Calculated properties

With DFT (r2SCAN), we obtain for tetragonal Na2CaP4O12 (space group P4/nbm, tetragonal) an elastic constant (C11) of 127 GPa, an elastic constant (C12) of 54.4 GPa, an elastic constant (C13) of 37.4 GPa, an elastic constant (C33) of 112 GPa, an elastic constant (C44) of 39.7 GPa and an elastic constant (C66) of 64.8 GPa.
Calculations on monoclinic La5Al4 (space group C2/m, monoclinic) with DFT (r2SCAN) yield a volume of 28.3 Å³ per atom.
Calculations on orthorhombic germanium dioxide (space group Fddd, orthorhombic) with DFT (r2SCAN) yield a computed band gap of 4.13 eV. Experiment gives GeO2 (rutile, P42/mnm) a band gap of 4.68 eV.
Calculations on hexagonal NbIrGa (space group P-62m, hexagonal) with DFT (r2SCAN) yield a unscreened plasma energy of free electrons of 3.45 eV, a least unscreened plasma energy over polarisations of 2.62 eV, a lowest plasmon of 14.09 eV, a sunlight absorbed by an opaque piece of 46 %, a daylight through a 10 nm film of 13 % and a width of hyperbolic range of 0.00 eV.
Calculations on orthorhombic Ba2SrAs4 (space group Fdd2, orthorhombic) with r2SCAN+rVV10 yield a formation energy of -1.19 eV per atom.
With r2SCAN+rVV10, we obtain for tetragonal CdTl2GePo4 (space group I-42m, tetragonal) a formation energy of -0.19 eV per atom.
With r2SCAN with spin–orbit coupling, we obtain for monoclinic C16H12 (space group P2_1/c, monoclinic) a valence spin splitting of 0.00 meV, a valence spin splitting coefficient α of 0.00 eV Å, a conduction spin splitting of 0.00 meV and a conduction spin splitting coefficient α of 0.00 eV Å.
With DFT (r2SCAN), we obtain for orthorhombic ZrTiW (space group Imma, orthorhombic) a states at the Fermi level of 1.26 per eV per atom.
Calculations on CrSb2S6 (space group C2/m) with r2SCAN+rVV10 yield a band centre from the Fermi level (filled shells, S 3p) of -3.40 eV.
Calculations on monoclinic Mn2V3O8 (space group C2/m, monoclinic) with r2SCAN+U yield a Curie Weiss temperature of 42 K.
Calculations on Ba3BiFe2O9 (space group P-3m1) with r2SCAN+U yield a largest spin moment within a sphere of 3.77 μB.
With r2SCAN+rVV10 shifted to the HSE06 gap, we obtain for monoclinic GdInI6 (space group C2, monoclinic) a refractive index at long wavelengths of 2.21, an electronic permittivity of 4.89, a refractive index at 589 nm of 2.39, a birefringence at long wavelengths of 0.049, a birefringence at 589 nm of 0.092 and an onset of direct absorption at 1 per μm of 2.54 eV.
With r2SCAN shifted to the HSE06 gap, we obtain for monoclinic CuAs2 (space group P2_1/c, monoclinic) a computed onset above band gap of 0.15 eV, an onset of direct absorption at 10 per μm of 1.56 eV, a direct absorption at 589 nm of 39 per μm and an efficiency of an ideal solar cell 0.5 μm thick by direct absorption of 28.0 %.
Calculations on δ-molybdenum mononitride (space group P6_3mc, hexagonal) with DFT (r2SCAN) yield a states at the Fermi level per eV per atom of its element (Mo 4d) of 0.53 and a states at the Fermi level per eV per atom of its element (N 2p) of 0.12.
Calculations on rhombohedral MgSb2Te4 (space group R-3m, rhombohedral) with r2SCAN+rVV10 yield an energy above hull of 14 meV/atom, a cohesive energy of 2.86 eV/atom, a density of 5.92 g/cm³ and a formation energy with spin-orbit coupling of -0.362 eV/atom.
Calculations on tetragonal Fe2Ni9Ir (space group P4/mmm, tetragonal) with DFT (r2SCAN) yield a nearest neighbours (Fe–Ni) of 2.48 Å, a nearest neighbours (Ni–Ni) of 2.48 Å and a nearest neighbours (Ni–Ir) of 2.50 Å.